With HSE06 on r2SCAN geometries, we obtain for ZnO (P63mc) with Re on 2.78% of the Zn sites (1.2×10²¹ cm⁻³) (periodic array of neutral dopants, at the undoped r2SCAN lattice, site symmetry 1, no spin-orbit coupling) (remark: not checked against measurements; another form is close in energy, and other methods may prefer it) a mean energy of the majority-spin Re d level in the conduction band (above the valence band edge) of 4.57 eV, a bottom of the majority-spin Re d level in the conduction band (above the valence band edge) of 4.48 eV, a top of the majority-spin Re d level in the conduction band (above the valence band edge) of 4.71 eV, a filling of the majority-spin Re d level in the conduction band of 0.0 % and a share on Re of the majority-spin Re d level in the conduction band of 51 %.